First-principles data

Q: What does EAM (force field) give for the (010) surface of TiAl2 (Cmmm) (6.0 Å film)?
A: The specific surface energy is 1.08 J m⁻².

Task: estimate the DFT (PBE) result for Ta2NbC3 (P-3m1).
Answer: mean atomic volume 11.2 Å3/atom

Task: estimate the PET-OMAD-S+D3(BJ) (machine-learned potential) result for the (0001) surface of corundum-type rhodium(III) oxide (film 4.6 angstroms in thickness).
Answer: specific surface energy 1.78 J m⁻²

Measurements on TiO2 (rutile, P42/mnm) find a mean surface energy of 2.2 J/m² (surface enthalpy).
Q: What does DFT (r2SCAN) give for the (100) surface of rutile (titanium dioxide) (film 4.6 angstroms in thickness) (remark: doubtful: it includes the strain energy of another functional's geometry)?
A: The specific surface energy is 0.91 J m⁻².

Task: estimate the DFT (r2SCAN) result for Ga3BAs4 (P-43m).
Answer: computed widest band gap in the vicinity of the Fermi level 0.752 eV and computed HOMO-LUMO energy gap ΔEHL 0.752 eV

Task: estimate the PET-OMat-S (machine-learned potential) result for the (11-20) surface of PdTeSe (P3m1) (film 3.9 angstroms in thickness).
Answer: specific surface energy 0.35 J m⁻²

Task: estimate the PBE+D3 result for the (010) surface of K2CuAs (Cmcm) (11.4 Å film).
Answer: electron work function 1.78 eV

Q: What does DFT (PBEsol) give for InAl2N3 (P3m1)?
A: The computed widest band gap in the vicinity of the Fermi level is 0.594 eV and the computed HOMO-LUMO energy gap ΔEHL is 0.594 eV.

Task: estimate the DFT (PBE) result for the (110) surface of Cs2TlFeF6 (Fm-3m) (film 13.3 angstroms in thickness).
Answer: avg. NN distance rNN 2.239 Å, extent of the slab's atomic coordinates along the surface normal 12.02 Å and minimum nearest-neighbour distance 1.902 Å

Q: What does AM05 give for MgAl4 (C2/m)?
A: The density of states N(E) averaged over approximately EF ± 0.2 eV is 0.385 states/eV per atom.

Q: What does DFT (PBE) give for Vac_O⁰ in KBa4Sb3O (I4/mcm) (calculated in a cell of 36 atoms)?
A: The computed widest band gap in the vicinity of the Fermi level is 0.587 eV and the computed HOMO-LUMO energy gap ΔEHL is 0.000 eV.

Q: What does DFT (PBEsol) give for CoCu2 (I4/mmm)?
A: The net magnetic moment μ is 0.53 μB/atom.

Task: estimate the DFT-LDA result for the (10-11) surface of 3R-calcium disilicide (R-3m) (film 12.9 angstroms in thickness).
Answer: density of states N(E) averaged over approximately EF ± 0.2 eV 0.426 states/eV per atom

Q: What does PET-OMat-S (machine-learned potential) give for NiPt3As8 (R-3)?
A: The mean atomic volume is 18.0 Å3/atom.

Q: What does DFT (PBE) give for the (010) surface of ordered PtS0.5SeTe0.5 (Cm) (film 3.8 angstroms in thickness)?
A: The ionisation energy is 4.64 eV.

Measurements on bulk Au (phase not stated) find a band gap of 0 eV (a metal, no gap).
Q: What does AM05 give for the (110) surface of Au (Im-3m) (11.7 Å film)?
A: The computed E_gap is 0.00 eV.